DFT-r2SCAN predicts that the (211) surface plane of β-manganese monoboride has a work function φ of 4.54 eV.
DFT-r2SCAN gives Ni$_2$ScSbO$_6$ (R3) an enthalpy of formation of -2.00 eV/atom.
DFT-r2SCAN gives the (010) surface of HfFe6Ga6 (Immm) a surface energy per unit area of 1.74 J/m².
DFT-r2SCAN predicts that the (102) surface plane of LaPd$_2$Sb$_2$ (P4/nmm) has a surface energy per unit area of 0.86 J/m².
DFT-r2SCAN predicts that chalcopyrite cadmium germanium phosphide has an enthalpy of formation of -0.17 eV/atom. In the lab, it shows a formation enthalpy of -97.2 kJ/mol.
r2SCAN+rVV10 gives TiAsTe (Immm) an enthalpy of formation of -0.79 eV/atom.
DFT-HSE06 predicts that Ba$_6$Sc$_2$Ga$_4$O$_{15}$ (P2/c) has a calculated direct band gap of 5.14 eV.
r2SCAN+rVV10 gives CuInSiTe$_4$ (I$\bar{4}$) an enthalpy of formation of -0.22 eV/atom.
DFT-r2SCAN gives TaRhGe (Pnma) an enthalpy of formation of -0.59 eV/atom.
DFT-HSE06 predicts that NaAsTe$_2$ (C2) has a calculated energy gap of 0.98 eV.
r2SCAN, by a search for non-collinear orders gives orthorhombic lanthanum chromite a total magnetic moment allowing for noncollinear order of 0.00 μB per formula unit.
DFT-r2SCAN predicts that the (111) surface plane of Co$_3$CdN (Pm$\bar{3}$m) has a work function φ of 4.90 eV.